Simulation summary

HfI4 adsorbed on amorphous TiO2 with 4.1 OH per nm² (1.46 nm² cell) was studied in r²SCAN+rVV10 (remark: one patch of a glass that a learned potential made), where its shortest Hf–O distance between the molecule and the surface (Hf in the molecule, O in the surface) equals 2.13 Å, its shortest I–Ti distance between the molecule and the surface (I in the molecule, Ti in the surface) equals 2.94 Å, its max. Δd/d_0 of the molecule's Hf-I bonds on adsorption equals 15 % and its net QTAIM (Bader) charge of the adsorbed species equals 0.08 e. Within r²SCAN on HSE06 geometries, a sulfur-for-oxygen substitution in InGaZnO4 (indium gallium zinc oxide) (P2/m) (Ga and Zn ordered in rows, charge +3, spin 1/2, on the O site with 3 In and 1 Zn at a mean 2.12 Å, about C1 symmetry, nucleus: O with 1 Zn at 2.02 Å, 2 In at 2.16 to 2.20 Å and 1 S at 2.27 Å, 2.27 Å from the atom with the most spin) (remark: this charge is never the stable one) is found to have a ¹⁷O nuclear quadrupole coupling e²Qq/h of -4.13 MHz and a net spin within the atom's Voronoi cell of 0.287 electrons. Within ωB97X-D3(BJ), the gas-phase reaction CoCp(CO) + Si(OH)(OSiH3)3 → CoH(OSi(OSiH3)3)Cp(CO) (second reactant: a molecular model of a lone silanol; surface modeled: silica) is found to have a reaction entropy ΔS_r (298 K, 1 bar) of -234.8 J/(mol K) and a vibrational zero-point term in Δ_rH of 4.8 kJ/mol. Within rev-vdW-DF2, the elementary step NH3* → NH2* + H* on O-covered Ru(0001) with 7.9 preadsorbed O atoms per nm² (cell cross-section 1.02 nm^2) is found to have a stretched N-H bond length in the TS geometry (bond breaking) of 1.66 Å, a transition-state imaginary-mode wavenumber with immobile slab atoms, sign dropped of 932 1/cm, a q_Bader(ads) at the TS of -0.20 e and a zero-point energy correction to the forward activation energy of -0.28 eV. Within transition-state theory on r²SCAN+rVV10, the reaction Mo(CO)6 → Mo(CO)5* + CO at a full inhibitor layer of 2,2,6,6-tetramethyl-3,5-heptanedione (enol) (bound by Hthd + OH* → C11H19O2* + H2O; 1.4 per nm²), less one molecule per cell, on amorphous SiO2 with 4.1 OH/nm² (1.45 nm² slab cell, gas phase at 10 Pa) (remark: not checked against measurements; from a constrained structure, not a true saddle; one patch of a glass that a learned potential made; the slab has a lower form; with estimated vibrations) is found to have an Arrhenius activation energy at 250 °C, relative to the adsorbed state of 1.42 eV, a lg(A/s⁻¹) for the forward reaction of the adsorbed reactant, T = 250 °C of 12.1, a log10(k/s⁻¹) from the adsorbed state at 250 °C of -1.6, a log10 of the reverse rate constant in s⁻¹ at 250 °C of 5.9 and a log10 of the reactive sticking probability at 250 °C of -11.0. Within HSE, N on Si's site in β-Si3N4 (P63/m) (in its lowest form at each charge) (remark: the supercell may bias an open shell's anisotropy; not checked against measurements) is found to have a formation energy sensitivity to equibiaxial tensile strain in the (001) plane for the defect with charge 0, ∂E_form/∂ε of 267 meV/%, a dE_f/dε for uniaxial stress ∥ [100] (ε > 0 in tension, q = 0, min. over orientations) of 50 meV/% and a dE_f/dε for uniaxial stress ∥ [100] (ε > 0 in tension, q = 0, max. over orientations) of 130 meV/%. Within RPBE, Si2H6 adsorbed on Mo(110), with half a layer of O in threefold hollows (2×1) (coverage 0.89 per nm², intact) (remark: not checked against measurements; partly dissociated, with a bond stretched by over 18%) is found to have an adsorption energy, negative when adsorption is favourable of -0.48 eV. the reaction Ti(N(CH3)2)3(Cp)* → Ti(N(CH3)2)3* + (Cp)* on Al-terminated γ-TiAl(110) was studied in RPBE//rev-vdW-DF2 (remark: no saddle, and the path may rise further; the reactant is unbound in this method, so this means little), where its E_a along the proposed path (from the adsorbed reactant) equals 0.90 eV. The reaction [C5H9O2]* + Ru(tmm)(CO)3 → [C5H9O2]Ru(tmm)(CO)2* + CO (Ru(tmm)(CO)3 = tricarbonyl(trimethylenemethane)ruthenium) at a full inhibitor layer of pivalic acid (bound by tBuCOOH → C5H9O2* + ½ H2; 3.9 per nm²) on clean (100) surface of TiN (1.78 nm² slab cell, gas phase at 10 Pa) was studied in transition-state theory on optB88-vdW//r²SCAN+rVV10 (remark: not checked against measurements; from a constrained structure, not a true saddle; its electronic state is in doubt; the final products' energy is unknown; the reference layer relaxed to a lower form; with estimated vibrations), where its log10 of the site-normalized net reaction rate in s⁻¹ at 150 °C, with competing channels neglected equals -104.7, its log10 of the site-normalized net reaction rate in s⁻¹ at 250 °C, with competing channels neglected equals -85.1 and its log10 of the site-normalized net reaction rate in s⁻¹ at 350 °C, with competing channels neglected equals -71.8. The band of the bend of SiH bonded to three Si (the higher in wavenumber of 2 such; one mode per cell) at the reacting site after the step Si2H5* → SiH* + SiH4(g) (at two bonded surface atoms (Si-Si2H5 and Si-H)) on (110)-oriented silicon with hydrogen surface termination outside the reaction site (supercell cross-section 1.3 nm²) was studied in r²SCAN+rVV10 (remark: the product may have lower forms), where its harm. freq. equals 650 1/cm and its harmonic frequency ω of the deuterated analog (D for H) equals 476 1/cm. Within ωB97M-V//ωB97X-D3(BJ), the gas-phase dissociative electron attachment e⁻ + SiH(NHMe) → Si(NHMe)⁻ + H (remark: not checked against measurements; a ground state's spin is unsure) is found to have a thermochemical threshold E_th(0 K) of 3.30 eV. A Si atom (bonded to 4 O at 1.60 to 1.67 Å; 2.4 Å into the amorphous SiO2 from the interface at the N face (000-1) of GaN) in a stack of SiO2 on polar GaN surfaces was studied in r²SCAN ΔSCF on HSE06 geometries (remark: atoms' shifts narrowly missed their lab check; one small model of the interface; the frozen core made Si's shifts 12% too large in test molecules), where its Si 2p BE shift (reference: mean peak position inside the amorphous SiO2 film) equals -0.95 eV.